Simulation summary

Within rSCAN, Cl substituting for O in α-SnO (P4/nmm) (1 in 16) is found to have a DOS near EF (about ±0.4 eV) of 0.069 states/eV per atom. A germanium atom occupying a gallium lattice site in CuPt-ordered GaAlAs₂ (1 in 7) was studied in DFT (PBE) (remark: doubtful: it includes the strain energy of another functional's geometry), where its substitutional energy equals 1.33 eV. Within DFT (PBE), a neutral Be vacancy (8-fold site) in Be5Hf (P6/mmm) (54-atom cell) is found to have an average outward movement of the atoms coordinating the defect site of 0.011 Å and a displacement d_max of the most displaced host atom of 0.058 Å. Within DFT (r2SCAN), AlInGa6Sb8 (F-43m) is found to have an orientationally averaged effective hole mass (harmonic average) of 0.064 m0 and an E_mix (ref. AlGa₃Sb₄ and InGa₃Sb₄, both P-43m) of 2.463 meV atom⁻¹. A magnesium atom occupying a lithium lattice site (site 2 of 3) in Br1 Cl1 Li6 O2 (P4/mmm, #123) (1 in 18) was studied in DFT (r2SCAN) (remark: doubtful: differences from other cells or methods may come from unequal k-meshes, smearings or other settings), where its largest atomic spin magnetic moment equals 0.046 μ_B. A cadmium atom occupying an indium lattice site in Ga1 In1 Te2 (R-3m, #166) (1 in 13) was studied in DFT (PBE) (remark: doubtful: it includes the strain energy of another functional's geometry), where its substitutional energy equals -0.03 eV. Within PBE+D4, orthorhombic CsAgCl₂(001) surface (8.7 Å film) is found to have a conduction band minimum below the vacuum level of 2.75 eV. Hf2 O8 Sn1 Zr1 (Pmmm, #47) was studied in B3LYP, where its calculated energy band gap equals 4.44 eV. Ir1 Ru1(100) surface (C2/m, #12) (13.2 Å film) was studied in revPBE, where its DOS near EF (about ±0.2 eV) equals 1.060 states/eV per atom. Within DFT (r2SCAN), the (111) surface of cubic Ag2O (Pn-3m) (5.4 Å film) is found to have a conduction band minimum below the vacuum level of 4.49 eV. Within LAK, a neutral oxygen vacancy in Ge2 N2 O1 (Cm, #8) (30-atom cell, from the pure elements) (remark: doubtful: it includes the strain energy of another functional's geometry) is found to have a formation energy of 3.54 eV. Within DFT (PBE), Ag2 Al1 Co2 Ga1 O6 (Pmm2, #25) (remark: not the ground state; doubtful: the cell and its end members may not have kept one structure) is found to have an E_mix (ref. AgCoGaO₃ and AgCoAlO₃, both Pmn21) of 4.034 meV atom⁻¹. Within SCAN, a selenium atom occupying a nitrogen lattice site (next to 3 Hf and 3 Zr) in C1 Hf2 N3 Zr2 (R3m, #160) (1 in 12) (remark: doubtful: it includes the strain energy of another functional's geometry) is found to have a substitutional energy of 4.68 eV. Within DFT (PBE), the (010) surface of InGaPAs (Cm) (6.2 Å film) is found to have a surface energy of 0.58 J m⁻². Within r2SCAN+D3(BJ), WMoS3Te (Pm) is found to have an orientationally averaged effective hole mass (harmonic average) of 0.890 m0. Within DFT-LDA, a neutral molybdenum antisite on the sulfur site in 2H-MoS₂ (P6₃/mmc, #194) (24-atom cell) is found to have a calculated E_gap (HOMO-LUMO) of 0.000 eV. WZ AlAs(11-20) surface (6.0 Å film) was studied in r2SCAN+D3(BJ), where its conduction band minimum below the vacuum level equals 4.45 eV. In the lab, AlAs (zincblende, F-43m) shows an electron affinity of 3.5 eV (298 K). Cu2 Ga1 In1 O4(10-10) surface (P-3m1, #164) (8.2 Å film) was studied in DFT (PBEsol), where its calculated min. direct gap equals 0.817 eV. Within DFT (PBE), a neutral silicon vacancy (site 2 of 7) in Ge1 Si7 Ta2 W2 (Imm2, #44) (24-atom cell) is found to have a DOS near EF (about ±0.4 eV) of 0.378 states/eV per atom. Within DFT-LDA, O8 Sn1 W3 (Immm, #71) is found to have a calculated energy band gap of 0.00 eV. Ta substituting for Nb in NbMoS4 (Cm) (16.7% Ta) was studied in DFT-LDA (remark: doubtful), where its DOS near EF (about ±0.4 eV) equals 0.436 states/eV per atom. A neutral arsenic vacancy (next to 2 As, 1 Cd and 1 Zn) in As8 Cd1 Zn3 (C222, #21) (24-atom cell, from the pure elements) was studied in PET-OMat-S (machine-learned potential), where its formation energy equals 0.77 eV. Mg2SSe (R-3m) was studied in MACE-MPA-0 (machine-learned potential), where its V/N equals 19.3 Å^3/atom. Within DFT (PBE), a lead atom occupying a zinc lattice site in NaTl-type LiZn (Fd-3m, #227) (1 in 16) is found to have a DOS near EF (about ±0.4 eV) of 0.300 states/eV per atom.